Relaxed structures from a DFT study of Al on Y's site next to interstitial O in Y2O3 (Ia-3)

They can include metastable forms, forms that only their symmetry keeps from distorting, and reference structures, such as a clean host or a free molecule. Many lattices were held, and may come from another functional. Learned potentials proposed many of the starting structures, and made any amorphous part.

A supercell with the defect (1 Al, 49 O and 31 Y atoms, charge +2), relaxed in r2SCAN:
81
Lattice="0 10.6089 0 0 0 -10.6089 -10.6089 0 0" pbc="T T T"
Y -2.585 2.287 -10.591
Y -2.647 7.657 -10.573
O -6.754 1.391 -9.554
O -9.113 6.666 -9.573
O -3.821 3.807 -9.513
O -1.429 9.313 -9.45
O -6.352 9.107 -9.256
O -9.605 3.783 -9.244
O -4.262 6.76 -9.244
O -1.075 1.311 -9.132
O -6.702 4.277 -9.1
O -1.381 6.36 -9.114
O -9.199 9.555 -9.12
O -4.03 0.842 -8.831
Y -10.573 7.93 -8.324
Y -5.392 2.731 -8.215
O -3.477 10.229 -8.247
Y -7.605 0.003 -7.953
Y -8.325 5.303 -7.954
Y -2.996 5.305 -7.955
Al -1.602 10.595 -7.974
Y -5.378 7.894 -7.667
Y -10.601 2.669 -7.609
O -4.053 9.825 -6.977
O -9.238 1.055 -6.8
O -1.392 4.231 -6.798
O -6.7 6.341 -6.808
O -1.086 9.267 -6.814
O -4.274 3.857 -6.657
O -9.599 6.816 -6.669
O -6.382 1.521 -6.639
O -1.546 1.243 -6.543
O -3.815 6.789 -6.391
O -9.134 3.936 -6.349
O -6.768 9.229 -6.346
Y -10.583 0.03 -5.284
Y -7.974 2.355 -5.281
Y -2.667 2.945 -5.344
Y -5.289 5.338 -5.276
Y -0.018 5.298 -5.299
Y -7.965 7.616 -5.301
Y -2.595 8.325 -5.323
Y -5.394 0.067 -5.218
O -6.779 3.947 -4.251
O -1.52 6.711 -4.287
O -9.12 9.244 -4.278
O -3.817 1.378 -4.225
O -4.235 9.115 -4.023
O -9.576 1.503 -3.929
O -1.065 3.783 -3.943
O -6.358 6.814 -3.927
O -6.687 1.08 -3.769
O -3.912 4.261 -3.82
O -9.249 6.348 -3.81
O -1.365 9.574 -3.839
Y -5.284 2.689 -2.96
Y 0.001 7.949 -2.997
Y -2.972 0.004 -2.65
Y -2.312 5.303 -2.654
Y -8.306 10.606 -2.657
Y -7.622 5.31 -2.649
Y -10.607 2.659 -2.313
Y -5.277 7.931 -2.334
O -1.355 1.034 -1.473
O -9.244 4.26 -1.497
O -3.905 6.351 -1.481
O -6.672 9.548 -1.527
O -6.356 3.808 -1.368
O -1.056 6.815 -1.369
O -9.548 9.094 -1.39
O -4.227 1.506 -1.281
O -3.802 9.243 -1.065
O -9.098 1.37 -1.047
O -1.516 3.897 -1.02
O -6.763 6.671 -1.05
Y -5.372 10.565 -0.064
Y -7.959 2.994 -0.004
Y -5.285 5.279 -0.018
Y -0.009 5.309 -0.011
Y -7.946 8.264 -0.017
Y -10.554 10.57 -0.037

A supercell with the defect (1 Al, 49 O and 31 Y atoms, charge +2), relaxed in HSE06:
81
Lattice="0 10.6089 0 0 0 -10.6089 -10.6089 0 0" pbc="T T T"
Y -2.586 2.288 -10.604
Y -2.647 7.649 -10.576
O -6.749 1.39 -9.554
O -9.118 6.665 -9.571
O -3.824 3.8 -9.514
O -1.407 9.305 -9.457
O -6.358 9.101 -9.26
O -9.598 3.783 -9.242
O -4.261 6.753 -9.244
O -1.076 1.314 -9.133
O -6.701 4.273 -9.099
O -1.383 6.36 -9.117
O -9.196 9.555 -9.124
O -4.055 0.81 -8.81
Y -10.571 7.929 -8.329
Y -5.392 2.732 -8.216
O -3.465 10.269 -8.216
Y -7.601 0.003 -7.954
Y -8.327 5.301 -7.954
Y -3 5.305 -7.956
Al -1.585 10.597 -7.973
Y -5.385 7.887 -7.669
Y -10.598 2.671 -7.603
O -4.067 9.837 -7.008
O -9.235 1.054 -6.798
O -1.393 4.233 -6.794
O -6.702 6.341 -6.806
O -1.081 9.269 -6.813
O -4.271 3.863 -6.658
O -9.592 6.814 -6.671
O -6.387 1.527 -6.638
O -1.523 1.254 -6.538
O -3.821 6.797 -6.392
O -9.139 3.935 -6.349
O -6.763 9.229 -6.349
Y -10.58 0.031 -5.283
Y -7.975 2.353 -5.282
Y -2.667 2.957 -5.34
Y -5.293 5.338 -5.276
Y -0.016 5.301 -5.299
Y -7.965 7.616 -5.3
Y -2.596 8.324 -5.312
Y -5.393 0.072 -5.223
O -1.519 6.713 -4.283
O -9.125 9.243 -4.274
O -3.821 1.381 -4.228
O -6.776 3.946 -4.249
O -4.234 9.12 -4.02
O -9.573 1.5 -3.929
O -1.064 3.79 -3.941
O -6.359 6.811 -3.927
O -6.688 1.077 -3.774
O -3.914 4.261 -3.822
O -9.248 6.351 -3.811
O -1.368 9.572 -3.842
Y -5.288 2.689 -2.966
Y 0.001 7.949 -2.997
Y -2.979 0.003 -2.651
Y -2.311 5.303 -2.653
Y -8.309 10.606 -2.658
Y -7.62 5.31 -2.649
Y -10.605 2.658 -2.312
Y -5.281 7.929 -2.331
O -1.358 1.038 -1.473
O -9.243 4.257 -1.494
O -3.907 6.35 -1.479
O -6.676 9.545 -1.526
O -6.357 3.81 -1.37
O -1.057 6.809 -1.37
O -9.55 9.096 -1.39
O -4.227 1.499 -1.286
O -9.1 1.37 -1.05
O -6.761 6.67 -1.051
O -3.808 9.239 -1.064
O -1.514 3.895 -1.023
Y -5.38 10.56 -0.068
Y -7.959 2.994 -0.005
Y -5.287 5.278 -0.018
Y -0.009 5.306 -0.01
Y -7.95 8.265 -0.018
Y -10.554 10.569 -0.038

A supercell with the defect (1 Al, 49 O and 31 Y atoms, charge +2), relaxed in PBEsol:
81
Lattice="0 10.6089 0 0 0 -10.6089 -10.6089 0 0" pbc="T T T"
Y -2.586 2.287 -10.599
Y -2.649 7.646 -10.578
O -6.754 1.392 -9.553
O -9.121 6.668 -9.572
O -3.828 3.808 -9.513
O -1.422 9.306 -9.453
O -6.361 9.11 -9.255
O -9.595 3.793 -9.239
O -4.26 6.755 -9.244
O -1.071 1.324 -9.139
O -6.702 4.274 -9.105
O -1.384 6.362 -9.122
O -9.201 9.553 -9.127
O -4.042 0.838 -8.841
Y -10.573 7.927 -8.329
Y -5.393 2.732 -8.222
O -3.48 10.235 -8.244
Y -7.601 0.003 -7.954
Y -8.329 5.303 -7.955
Y -3.002 5.305 -7.955
Al -1.589 10.6 -7.969
Y -5.384 7.89 -7.663
Y -10.595 2.674 -7.6
O -4.063 9.817 -6.981
O -9.233 1.057 -6.792
O -1.392 4.232 -6.79
O -6.701 6.341 -6.801
O -1.081 9.26 -6.801
O -4.269 3.859 -6.659
O -9.59 6.807 -6.674
O -6.385 1.517 -6.642
O -1.522 1.258 -6.53
O -3.823 6.788 -6.393
O -9.137 3.935 -6.349
O -6.767 9.227 -6.349
Y -10.578 0.03 -5.279
Y -7.973 2.348 -5.283
Y -2.665 2.958 -5.338
Y -5.29 5.336 -5.277
Y -0.015 5.3 -5.299
Y -7.964 7.61 -5.3
Y -2.595 8.324 -5.315
Y -5.394 0.068 -5.221
O -1.512 6.714 -4.282
O -9.126 9.241 -4.271
O -3.826 1.382 -4.222
O -6.771 3.943 -4.248
O -4.232 9.12 -4.023
O -9.57 1.497 -3.926
O -1.064 3.795 -3.938
O -6.359 6.806 -3.926
O -6.69 1.08 -3.778
O -3.91 4.259 -3.826
O -9.245 6.351 -3.816
O -1.367 9.57 -3.839
Y -5.286 2.69 -2.968
Y -10.607 7.949 -3
Y -2.981 0.004 -2.651
Y -2.306 5.304 -2.653
Y -8.311 10.607 -2.656
Y -7.615 5.309 -2.649
Y -10.605 2.659 -2.308
Y -5.281 7.929 -2.328
O -1.359 1.039 -1.473
O -9.241 4.257 -1.49
O -3.904 6.353 -1.476
O -6.679 9.544 -1.521
O -6.358 3.815 -1.371
O -1.058 6.805 -1.372
O -9.548 9.102 -1.39
O -4.225 1.499 -1.285
O -9.106 1.372 -1.051
O -6.758 6.674 -1.053
O -3.814 9.238 -1.071
O -1.509 3.894 -1.023
Y -5.377 10.563 -0.066
Y -7.959 3 -0.004
Y -5.286 5.281 -0.018
Y -0.008 5.307 -0.01
Y -7.95 8.27 -0.017
Y -10.555 10.572 -0.039

A supercell with the defect (1 Al, 49 O and 31 Y atoms, charge +2), relaxed in RPBE:
81
Lattice="0 10.6089 0 0 0 -10.6089 -10.6089 0 0" pbc="T T T"
Y -2.585 2.289 -10.591
Y -2.648 7.658 -10.574
O -6.765 1.39 -9.557
O -9.108 6.663 -9.578
O -3.817 3.811 -9.515
O -1.436 9.309 -9.464
O -6.352 9.101 -9.26
O -9.607 3.777 -9.247
O -4.266 6.768 -9.247
O -1.062 1.325 -9.137
O -6.699 4.284 -9.095
O -1.38 6.355 -9.108
O -9.204 9.559 -9.114
O -4.021 0.859 -8.844
Y -10.572 7.928 -8.324
O -3.486 10.214 -8.26
Y -5.394 2.735 -8.215
Y -7.608 0.003 -7.952
Y -8.325 5.303 -7.954
Y -2.996 5.305 -7.955
Al -1.597 10.598 -7.972
Y -5.382 7.89 -7.665
Y -10.598 2.672 -7.608
O -4.049 9.81 -6.964
O -9.24 1.051 -6.804
O -1.389 4.236 -6.804
O -6.698 6.334 -6.812
O -1.075 9.255 -6.807
O -4.276 3.847 -6.652
O -9.603 6.822 -6.666
O -6.377 1.527 -6.635
O -1.554 1.248 -6.531
O -3.811 6.783 -6.389
O -9.127 3.939 -6.344
O -6.778 9.231 -6.342
Y -10.582 0.033 -5.281
Y -7.973 2.357 -5.28
Y -2.665 2.942 -5.345
Y -5.286 5.339 -5.274
Y -0.018 5.298 -5.299
Y -7.967 7.616 -5.3
Y -2.595 8.323 -5.322
Y -5.398 0.064 -5.212
O -6.782 3.95 -4.254
O -1.526 6.707 -4.29
O -9.117 9.247 -4.282
O -3.813 1.374 -4.228
O -4.239 9.104 -4.027
O -9.578 1.511 -3.931
O -1.06 3.776 -3.946
O -6.355 6.821 -3.93
O -6.685 1.077 -3.759
O -3.913 4.266 -3.812
O -9.251 6.343 -3.803
O -1.364 9.577 -3.83
Y -5.282 2.69 -2.959
Y 0 7.948 -2.996
Y -2.312 5.303 -2.654
Y -8.308 10.606 -2.657
Y -2.972 0.004 -2.65
Y -7.621 5.311 -2.648
Y -10.607 2.66 -2.313
Y -5.276 7.931 -2.335
O -1.354 1.032 -1.482
O -9.247 4.265 -1.504
O -3.907 6.346 -1.489
O -6.67 9.552 -1.537
O -6.353 3.802 -1.365
O -1.054 6.822 -1.366
O -9.551 9.086 -1.387
O -4.231 1.516 -1.279
O -3.798 9.246 -1.061
O -9.092 1.367 -1.044
O -1.523 3.901 -1.015
O -6.767 6.669 -1.045
Y -5.376 10.569 -0.068
Y -7.96 2.994 -0.004
Y -5.282 5.279 -0.019
Y -0.009 5.309 -0.011
Y -7.945 8.263 -0.017
Y -10.553 10.569 -0.041
